Task: estimate the r2SCAN+rVV10 result for the etch step (*Ge)SiCl3 + Cl(g) → *Ge• + SiCl4(g) (Cl• breaking the last Si-Ge back bond, from the Si side; once the site has reacted with 2 Cl2) on Si0.5Ge0.5(100)-(2×1), with one Cl on each dimer atom (at a site where one Si atom starts bonded to Cl at 2.07, Cl at 2.07, Cl at 2.09, Cl at 2.68, Ge at 2.55 Å, 1.22 nm² cell) (remark: this method missed its lab check on barriers; includes the strain of a crowded layer; one random arrangement of the alloy; other bonds change too; semilocal DFT tends to lower or remove radicals' barriers).
Answer: reverse activation barrier relative to the adsorbed products 4.67 eV

Task: estimate the HISS result for a Si3≡C• dangling bond near the SiO$_2$/4H-SiC polar-face interfaces, model 2 (0.8 Å into the 4H-SiC from interface 2, the C face, (000-1), of 4H-SiC against SiO2, total charge 0, reaction: C• + H2 → C-H + H) (remark: one path at one site in one model; the same calculation in HSE06 missed its lab check).
Answer: backward barrier 0.34 eV

Q: What does HSE06-D3(BJ)//r2SCAN+rVV10 give for the etch step COF2(g) → COF (on 1 As) + F (on 1 Ga) (COF2 breaking its C-F bond) on bare GaAs(110) (1.35 nm² cell) (remark: not checked against measurements; the path starts from an adduct; the saddle covers only a later part of the step; the saddle covers only part of the step)?
A: The backward barrier is 0.76 eV.

Q: What does HSE06-D3(BJ)//r2SCAN+rVV10 with a ωB97M-V cluster correction give for the etch step (*O)SiF3 + CF3(g) → *O• + SiF3(CF3)(g) (CF3• breaking the last Si-O back bond, from the Si side; once the site has reacted with 2 HF) on amorphous SiO$_2$ film surface carrying 4.1 fluorine atoms per nm² (Si site with initial d(Si–F) = 1.56, 1.57, 1.57 Å and d(Si–O) = 1.60 Å, 1.45 nm² supercell) (remark: r2SCAN+rVV10 missed its lab check on barriers; a lower path may exist; one patch of a glass that a learned potential made; one site of one small amorphous model; other bonds change too; semilocal DFT tends to lower or remove radicals' barriers; the surface is metastable, as it has a lower form)?
A: The reverse activation barrier relative to the adsorbed products is 0.83 eV and the max_(i<j) (E$_j$ − E$_i$) along the reaction path, including desorption is 3.42 eV.

Q: What does DFT-HSE06 give for a near-interface Si dangling bond with three O back-bonds at SiO$_2$/Si(001) (3.1 Å into the amorphous SiO2 from interface 1, total charge 0, reaction: Si-Cl + H2O → Si-OH + HCl) (remark: one path at one site in one model; the top is that of the reactants' approach, before the bond breaks; the products have a lower arrangement; not checked against measurements)?
A: The backward barrier is 0.85 eV.

Task: estimate the ωB97M-V//r2SCAN+rVV10 result for the ligand transfer O* + SiF4 → O-SiF3* + F*, which hands F to a top Zn atom (originally bonded to 3 O) on bare (10$\bar{1}$0) face of hexagonal wurtzite ZnO (surface unit cell of 1.34 nm²) (remark: not checked against measurements; a higher saddle may lie on the way; the saddle covers only a later part of the step; the saddle covers only part of the step).
Answer: barrier height for the reverse reaction 0.01 eV